DFT results

According to DFT-r2SCAN, Y2CoGa8 (space group P4/mmm) (+2% strain along [001], no Poisson relaxation) has a near-Fermi-level density of states (DOS, window half-width ≈ 0.4 eV) of 0.330 states/eV per atom, an energy difference ΔE with respect to the unstrained lattice of 3.581 meV atom⁻¹ and an applied uniaxial stress (σ > 0 for tension) of 3.207 GPa.
According to DFT-r2SCAN, Fe4AsP (space group P21/m) (no spin) has a near-Fermi-level density of states (DOS, window half-width ≈ 0.4 eV) of 1.329 states/eV per atom.